Calculated properties

According to ωB97X-D3(BJ), gaseous NiMe (name: methylnickel) has a Hirshfeld charge of the nickel atom of 0.18 e, a Hirshfeld charge of the methyl ligand of -0.18 e, an unpaired spin population on nickel from Hirshfeld analysis of 1.01 and a CH3 spin population (Hirshfeld) of -0.01.